Computed values

* Zn19SnC20N40 (P1): r2SCAN shear modulus G 22 GPa, Young's modulus 59 GPa
* Ir19Al16Si26 (C2): r2SCAN shear modulus G 74 GPa, Young's modulus 196 GPa
* Ta2Hf4Sc2C7 (C2/m): r2SCAN shear modulus G 156 GPa, Young's modulus 372 GPa
* TlBa6Ru2Nb3O18 (P-3m1): r2SCAN+rVV10 shear modulus G 48 GPa, Young's modulus 122 GPa
* MgGe2Te2 (P-3m1): r2SCAN+rVV10 shear modulus G 21 GPa, Young's modulus 55 GPa
* Mg4Sb2O9 (P-3c1): r2SCAN shear modulus G 91 GPa, Young's modulus 229 GPa
* CsBi6Hf15N12 (P-31m): r2SCAN shear modulus G 27 GPa, Young's modulus 73 GPa
* SrGa2O4 (I-4): r2SCAN shear modulus G 29 GPa, Young's modulus 75 GPa
* Ga2IrCo (Fm-3m): r2SCAN shear modulus G 67 GPa, Young's modulus 181 GPa
* indium oxychloride (Pmmn): r2SCAN+rVV10 shear modulus G 24 GPa, Young's modulus 60 GPa
* MoTaAs (P4/nmm): r2SCAN+rVV10 shear modulus G 107 GPa, Young's modulus 253 GPa
* lutetium cobaltite (P63cm): r2SCAN+U shear modulus G 70 GPa, Young's modulus 186 GPa
* Sc8SbO4(AsO4)7 (I-42m): r2SCAN shear modulus G 73 GPa, Young's modulus 190 GPa
* Hf2Te (P4/nmm): r2SCAN+D3 shear modulus G 40 GPa, Young's modulus 94 GPa
* BaFe2Se3 (Pm): r2SCAN+rVV10 shear modulus G 17 GPa, Young's modulus 44 GPa
* Ti2ScCuS6 (P312): r2SCAN shear modulus G 32 GPa, Young's modulus 83 GPa
* Al4ZnAs4Se (R3m): r2SCAN shear modulus G 42 GPa, Young's modulus 105 GPa
* LaYAl2O6 (Pmc21): r2SCAN shear modulus G 123 GPa, Young's modulus 305 GPa
* NbGaCa2O6 (P21/c): r2SCAN shear modulus G 96 GPa, Young's modulus 244 GPa
* GaLaCaO4 (Pnma): r2SCAN shear modulus G 45 GPa, Young's modulus 120 GPa
* Nb6In3C4 (P-6m2): r2SCAN shear modulus G 105 GPa, Young's modulus 262 GPa
* aluminum fluoride (P-1): r2SCAN shear modulus G 64 GPa, Young's modulus 133 GPa
* cesium metaborate (R-3c): r2SCAN shear modulus G 8 GPa, Young's modulus 22 GPa
* Zn2MgLi4S5 (P-4m2): r2SCAN shear modulus G 33 GPa, Young's modulus 82 GPa